DFT results

Q: What does DFT-LDA give for hemusite (Cu6SnMoS8)?
A: The calculated band gap is 0.7 eV.

Task: estimate the DFT-LDA result for Au2AgCu2Zn2 (C2/m).
Answer: calculated band gap 0.0 eV